Compound & Space group & System & Theory & Remark & Result \\
\hline
YAsTe & Pnma & [001], [100] shear strain component = +1.5% & DFT-PBEsol & - & refractive index at 589 nm 2.838; refractive index at 193 nm 1.306; 193 nm extinction coefficient 2.280 \\
W$_{8}$SiC$_{3}$ & R$\bar{3}$m & - & DFT-PBEsol & doubtful: two programs disagree under PBEsol & refractive index at 589 nm 2.926; 589 nm extinction coefficient 2.913; 193 nm extinction coefficient 2.453 \\
MgWCo$_{4}$Ga$_{2}$ & P4/mmm & - & DFT-PBEsol & doubtful: two programs disagree under PBEsol & refractive index at 589 nm 3.553; 589 nm extinction coefficient 2.536 \\
GeMg4O5 & I4/mmm & at 20 GPa & mBJ & doubtful & refractive index at 589 nm 1.888; 589 nm extinction coefficient 0.521 \\